The (010) face of CaBa2F6 [Immm] (5.9 Å thick layer) was studied in HSE, where its theoretical minimum direct band gap equals 7.476 eV.

ZnAu2Ni [P4/mmm] was studied in N12 (remark: doubtful), where its average DOS within approximately ±0.4 eV of the Fermi level equals 0.414 states/eV per atom.

Within r²SCAN, Cu2RhHf3 [P4/mmm] is found to have an average volume per atom of 16.9 Å³/atom.

Within HSE, In3Se2S2 [C2/m] is found to have a theoretical band gap of 0.00 eV.

V(S)⁰ (site 6 of 7) in Zr2Hf2S7Se [P3m1] (48-site supercell) was studied in r2SCAN+D3(BJ), where its average outward displacement of the defect's nearest neighbors equals 0.058 Å and its maximum change in position of a host atom equals 0.058 Å.

Within r2SCAN+rVV10, IrBaP [Cmce] is found to have an average volume per atom of 24.4 Å³/atom.

MnMoV5Nb [Amm2] was studied in SevenNet-0 (machine-learned potential), where its ΔEf equals -0.09 eV/atom.

Co substituting for Rh in RhPtGe2 [Pmn21] (1 in 8) was studied in r²SCAN, where its average DOS within approximately ±0.4 eV of the Fermi level equals 0.223 states/eV per atom.

H(i)⁰ in Hg5CdTe6 [P1] (24-atom host supercell, chemical potentials taken from the elemental phases) was studied in HSE (remark: doubtful: it includes the strain energy of another functional's geometry), where its formation enthalpy equals 1.39 eV.

Al substituting for B (next to 2 N) in B5N2P2As [I-4m2] (1 in 25) was studied in r²SCAN, where its unit-cell edge length a equals 3.030 Å, its c-axis lattice parameter equals 21.41 Å, its ⟨d⟩ from the doped site to its 2 NNs equals 1.912 Å and its ΔV_atom/V_atom equals 1.985 %.

Cr substituting for Cu in MgCu2SiS4 [Pmn21] (1 in 8) was studied in r²SCAN, where its substitution energy equals 0.39 eV.

Within PET-OMat-S (machine-learned potential), the (001) face of Zr2BN [Cmcm] (8.0 Å thick layer) is found to have an E_surf of 2.35 J m⁻².

Zn(Ge) in AuLaGe [P-6m2] (1 out of 12) was studied in r2SCAN+SOC, where its average DOS within approximately ±0.4 eV of the Fermi level equals 0.564 states/eV per atom.

Ru substituting for Mo in beta-MoB2 [R-3m] (1 in 8) was studied in HSE, where its substitution energy equals 1.04 eV.

H(i)⁰ in PdPtLa2P2 [P-6m2] (24-site supercell) was studied in HSE, where its average DOS within approximately ±0.4 eV of the Fermi level equals 0.183 states/eV per atom.

Within HSE, the (100) surface of YNiGe2 [Cmcm] (8.1 Å film) is found to have a theoretical band gap of 0.00 eV.